Calculated properties

crystal, symmetry, system, theory, result, observed
Ca1 Cu1 La1 Te3, Cmcm, "neutral Cu self-interstitial (Cuᵢ), vs. pure elements, 36 atoms/cell", PBEsol, E_form 0.97 eV, -
Ge4 Pt2 Rh1, C2/m, -, SevenNet-0 (machine-learned potential), K0 114 GPa, -
Mo1 Si1 V1, P-62m, -, r2SCAN, DOS near EF (about ±0.2 eV) 0.446 states/eV per atom, -
Cs1 Mg1 Te2 Tl1(010) surface, C2/m, 4.7 Å thick film, PBEsol, ionization potential 3.98 eV, -
ordered In₀.₈Ga₀.₂As₀.₆Sb₀.₄, Cm, -, r2SCAN, enthalpy of formation -0.31 eV atom⁻¹, -
SnS, I4/m, "(100) surface, 11.1 Å film", HSE06, calculated lowest direct band-gap energy E_dir 2.217 eV, "bulk SnS (orthorhombic, Pnma): smallest direct gap = 1.3 eV (approximate)"
Cr1 Si2 Ti2, P4/mbm, -, optB86b-vdW, calculated band gap 0.00 eV, -
Pd5Te, Cmmm, -, r2SCAN+SOC, calculated band gap 0.00 eV, "Pd5Te (phase not stated): band gap = 0 eV (a metal, no gap)"